Simulation summary

When an interstitial Mo atom in α-alumina (charge +1, spin 1/2, about Ci symmetry, nucleus: Al with 6 O at 1.83 to 2.00 Å, 2.85 Å from the atom with the most spin, mean of 2 alike) is calculated with r²SCAN on HSE06 geometries (remark: the isotropic part lacks core polarization), the isotropic ²⁷Al hyperfine coupling a is 4.88 MHz and the axial ²⁷Al hyperfine coupling b (A∥ = a + 2b) is 0.53 MHz. We ran PBEsol on HSE06 geometries on Sc on Al's site next to a vacancy of N in wurtzite AlN in P63mc (charge +2, spin 1/2, about Cs symmetry, nucleus: Al with 3 N at 1.82 to 1.84 Å, 3.25 Å from the atom with the most spin, mean of 2 alike) (remark: the isotropic part lacks core polarization) and found that its isotropic ²⁷Al hyperfine coupling a is 57.9 MHz and its axial ²⁷Al hyperfine coupling b (A∥ = a + 2b) is 12.4 MHz.